First-principles data

r²SCAN+rVV10 predicts that SrGa4O7 (C2/c, No. 15) has a mass per unit volume of 4.70 g/cm3, an energy relative to competing phases of 25 meV per atom and an atomisation energy per atom of 5.17 eV per atom.
r2SCAN gives La3Mg4Si4 (Immm, No. 71) a mass per unit volume of 4.02 g/cm3, an energy relative to competing phases of 38 meV per atom, an atomisation energy per atom of 3.92 eV per atom and a density of states at the Fermi level of 0.36 per eV per atom.